First-principles data

Calculations on θ-CuAl2 (101)[010] STGB containing Si substituted for Cu (1.08 at/nm² of solute) with GGA-PBEsol (remark: not checked against measurements; a lower structure of the clean boundary exists; the solute's site lies off the boundary plane) yield an E_seg at the most stable site vs. the same site type in bulk CuAl2 (negative if bound) of 0.10 eV.